Computed values

| Compound | Symmetry | Case | Theory | Remark | Result | experiment |
|---|---|---|---|---|---|---|
| tetragonal Au3AgCu2 intermetallic | P4/mmm | on the lattice of Pd3AgCu2 | PBEsol | doubtful | c-axis Drude plasma frequency 8.020 eV | - |
| fcc silver | - | +2% uniaxial strain along [110] | r2SCAN | - | mass density 10.30 g/cm3; ⟨dNN⟩ 2.895 angstrom; min. Ag–1NN distance 2.895 angstrom; longest center-to-vertex distance in the Ag coordination polyhedron 2.960 angstrom; mean transverse normal strain -0.713 % | unstrained Ag (Fm-3m): density 10.5 g/cm³ (bulk) |
| Sc3GaAlN5 | I4mm | - | r2SCAN | - | average volume per atom 10.5 Å^3/atom | - |
| tetragonal indium aluminum antimonide In4AlSb5 | I-4m2 | - | PBEsol+D3(BJ) | without LO-TO splitting | top zone-centre optical mode 315 cm⁻¹ | - |
| Rb2PdSeS | C2/m | - | PBE0 | - | incompressibility 31 GPa | - |
| tetragonal palladium gold indium antimonide PdAu2InSb2 | P-4m2 | - | HSE06 | doubtful: it includes the strain energy of another functional's geometry | ΔEf -0.09 eV/atom | - |
| orthorhombic BrCl2F4IK4 | Amm2 | - | PBEsol | - | static relative permittivity 8.1 | - |
| tetragonal Nb2Pd intermetallic | I4/mcm | - | r2SCAN | - | lowest ω_opt(Γ) (< 0 if imaginary) 77.87 cm⁻¹ | - |